Simulation summary

When the V_As defect in K2LiInAs2 (space group Cmce) (8f site at (0, 0.1, 0.23)) is calculated with r2SCAN+rVV10 with HSE06 band edges (remark: further charges may be stable), the no. of unpaired e⁻ (charge +1) is 0.00, the no. of unpaired e⁻ (charge 0) is 1 and the no. of unpaired e⁻ (charge -1) is 0.00.
When the F_O defect in Bi2(SeO3)2(SeO4) (space group C2/c) (8f site at (0.21, 0.4, 0.02)) is calculated with r2SCAN with HSE06 band edges, the no. of unpaired e⁻ (charge +1) is 0.00, the no. of unpaired e⁻ (charge 0) is 1 and the no. of unpaired e⁻ (charge -1) is 0.00.
When F vacancy in K3(SeO4)F (space group I4/mcm) is calculated with r2SCAN with HSE06 band edges (remark: further charges may be stable), the no. of unpaired e⁻ (charge +1) is 0.00 and the no. of unpaired e⁻ (charge 0) is 1.
When the Co_Cu defect in SrCu2O2 (space group I4_1/amd) is calculated with r2SCAN with HSE06 band edges, the no. of unpaired e⁻ (charge +1) is 3, the no. of unpaired e⁻ (charge 0) is 2 and the no. of unpaired e⁻ (charge -1) is 1.
When the Ti_Sr defect in Sr6TiO8 (space group Fm-3m) is calculated with r2SCAN with HSE06 band edges (remark: further charges may be stable), the no. of unpaired e⁻ (charge +2) is 0.00, the no. of unpaired e⁻ (charge +1) is 1 and the no. of unpaired e⁻ (charge 0) is 2.
When the V_Hf defect in ordered Hf0.5Ti0.5O2 (space group P-1) is calculated with r2SCAN with HSE06 band edges, the no. of unpaired e⁻ (charge +3) is 1, the no. of unpaired e⁻ (charge +2) is 0.00, the no. of unpaired e⁻ (charge +1) is 1, the no. of unpaired e⁻ (charge 0) is 2 and the no. of unpaired e⁻ (charge -4) is 0.00.
We ran r2SCAN with HSE06 band edges on the S_Se defect in Mg3SeS2 (space group Immm) and found that its no. of unpaired e⁻ (charge +1) is 1 and its no. of unpaired e⁻ (charge 0) is 0.00.
We ran r2SCAN with HSE06 band edges on O on F's site in α-AlF3 (space group R-3c) and found that its no. of unpaired e⁻ (charge +1) is 2, its no. of unpaired e⁻ (charge 0) is 1 and its no. of unpaired e⁻ (charge -1) is 0.00.
We ran r2SCAN with HSE06 band edges on Ti on Ta's site in SrTaF7 (space group P21/m) and found that its no. of unpaired e⁻ (charge +1) is 0.00, its no. of unpaired e⁻ (charge 0) is 1, its no. of unpaired e⁻ (charge -1) is 0.00 and its no. of unpaired e⁻ (charge -2) is 1.
When the Mo_As defect in cristobalite-type boron arsenate is calculated with r2SCAN with HSE06 band edges, the no. of unpaired e⁻ (charge +1) is 0.00, the no. of unpaired e⁻ (charge 0) is 1, the no. of unpaired e⁻ (charge -1) is 0.00 and the no. of unpaired e⁻ (charge -2) is 1.
We ran r2SCAN with HSE06 band edges on Li on Sr's site in tetragonal SrZrO3 (space group I4/mcm) (remark: further charges may be stable; The perfect crystal gains by a distortion that a defect or a carrier set off in another calculation, so it is probably unstable at 0 K, and these numbers are for the undistorted form) and found that its no. of unpaired e⁻ (charge +1) is 0.00, its no. of unpaired e⁻ (charge 0) is 1 and its no. of unpaired e⁻ (charge -1) is 0.00.
We ran r2SCAN with HSE06 band edges on N vacancy in SrSi6N8 (space group Imm2) (site 4c at 0.21 0 0.56) (remark: further charges may be stable) and found that its no. of unpaired e⁻ (charge +2) is 1, its no. of unpaired e⁻ (charge +1) is 0.00, its no. of unpaired e⁻ (charge 0) is 1, its no. of unpaired e⁻ (charge -1) is 0.00 and its no. of unpaired e⁻ (charge -2) is 1.
We ran r2SCAN with HSE06 band edges on the V_Li defect in lithium peroxide (space group P-62m) (at (x, y, z) = (0.64, 0, 0.5), Wyckoff 3g) (remark: further charges may be stable) and found that its no. of unpaired e⁻ (charge 0) is 1 and its no. of unpaired e⁻ (charge -1) is 0.00.
When the Nb_Si defect in Cd2Si2AsP3 (space group C2) is calculated with r2SCAN with HSE06 band edges, the no. of unpaired e⁻ (charge +1) is 0.00, the no. of unpaired e⁻ (charge 0) is 1 and the no. of unpaired e⁻ (charge -1) is 2.
When N on S's site in Be2TeS (space group I-42d) is calculated with r2SCAN with HSE06 band edges (remark: further charges may be stable), the no. of unpaired e⁻ (charge 0) is 1 and the no. of unpaired e⁻ (charge -1) is 0.00.
When the V_Cd defect in ordered Cd0.5Zn0.5Se (space group P3m1) is calculated with r2SCAN+rVV10 with HSE06 band edges (remark: further charges may be stable), the no. of unpaired e⁻ (charge +2) is 0.00, the no. of unpaired e⁻ (charge -1) is 1 and the no. of unpaired e⁻ (charge -2) is 0.00.